Calculated properties

Crystal & Space group & Case & Method & Remark & γ$_{surf}$ [J/m2] \\
\hline
Ce$_2$Co$_2$Ge$_2$C(001) surface & C2/m & - & r2SCAN & - & 0.91 \\
BaCdBi$_2$(103) surface & I4/mmm & - & r2SCAN & - & 0.43 \\
YGe$_3$(021) surface & Cmcm & - & r2SCAN & - & 0.86 \\
Ag2ZnSiO4 & Pc & (011) surface & r2SCAN & - & 0.69 \\
BaZn(CO$_3$)$_2$(01$\bar{1}$2) surface & R$\bar{3}$ & - & r2SCAN & - & 0.51 \\
Nd$_2$Rh$_3$Al$_9$(100) surface & Cmcm & - & PBEsol & - & 1.66 \\
Cu$_2$ZnGeTeS$_3$(001) surface & Cm & - & r2SCAN+rVV10 & - & 0.58 \\
Ba2Ir5B4 & Fmmm & (010) surface & r2SCAN & - & 1.07 \\
Sr$_2$CdSbP(130) surface & Cmc2$_1$ & - & r2SCAN+rVV10 & - & 0.69 \\
ZnIn$_2$GeN$_4$(001) surface & I$\bar{4}$2m & - & r2SCAN & may be polar & 2.26 \\
Sr$_2$Au$_3$Bi(113) surface & Fmmm & - & r2SCAN & - & 0.55 \\
Ni$_2$Te$_3$O$_8$(110) surface & C2/c & - & r2SCAN+U & - & 0.44 \\
NaCd3O4 & Pm-3m & (100) surface & r2SCAN & - & 0.67 \\
HfOS(210) surface & P2$_1$3 & - & r2SCAN+rVV10 & - & 1.36 \\
Li$_2$Sr$_2$Mg$_{15}$(02$\bar{2}$1) surface & R$\bar{3}$m & - & r2SCAN & - & 0.75 \\
FeCo$_3$Al$_2$(110) surface & P4/mmm & - & r2SCAN & - & 2.36 \\